When an atomically thin sheet of GeBi2Te4 (biaxial strain ε_∥ = +3%) is calculated with HSE06@PBE (remark: doubtful: the step to a band edge, which was taken from another method's bands, may not hold here), the VBM depth below vacuum is 4.99 eV.